Computed values

Mg2CdZnTe4 (space group Cm), -0.75% uniaxial strain along [010] / r2SCAN / lowest zone-centre optic mode frequency (negative when imaginary) 35.52 1/cm / mean high-frequency relative permittivity 6.120 / directionally averaged long-wavelength refractive index 2.474
rhombohedral ordered BeS0.2Te0.8 (space group R3m, no. 160), -1% biaxial strain in the (10-10) plane / r2SCAN / mean atomic volume 20.7 Å^3/atom
tetragonal SrNb2Ir2 (space group I4/mmm, no. 139) / r2SCAN+SOC / formation enthalpy -0.50 eV/atom
Au4Cu3 (space group I4/mmm) / PBEsol / unit-cell parameter a 2.917 Å / lattice parameter c 24.00 Å / theoretical density 15.91 g/cm³ / mean NN distance 2.588 Å
TiIrRhGa (space group I-4m2) / PET-OMAD-S (machine-learned potential) / formation enthalpy -0.85 eV/atom
ScCd2 (space group P6/mmm), on the lattice of ScZn2 / LDA / theoretical VBM–CBM gap 0.00 eV
PS2 (space group C2/m) / PBEsol+D3(BJ) (remark: without LO-TO splitting) / highest phonon wavenumber at q = 0 (without LO–TO splitting) 492 1/cm
hexagonal InGaO3 (space group P63/mmc), +1.5% shear strain between [0001] and [11-20] / r2SCAN+D4 / strain energy 0.826 meV per atom / stress in shear 1.544 GPa
rhombohedral MgSnSe3 (space group R-3, no. 148) / PET-OMat-S (machine-learned potential) / compression modulus 52 GPa
orthorhombic ZrGe2C3 (space group Imm2, no. 44), on the lattice of ZrSi2C3 / PBEsol / mean NN distance 1.946 Å / average nearest-neighbor distance at the 4-coordinate Ge site 1.926 Å
tetragonal CaMg2Pt2 (space group I4/mmm, no. 139), on the lattice of CaMg2Au2 / r2SCAN / mean NN distance 2.830 Å / average nearest-neighbor distance at the 5-coordinate Pt site 2.737 Å
rhombohedral BeCd3ZnTe5 (space group R3m, no. 160) / PET-OMat-S (machine-learned potential) / formation enthalpy -0.39 eV/atom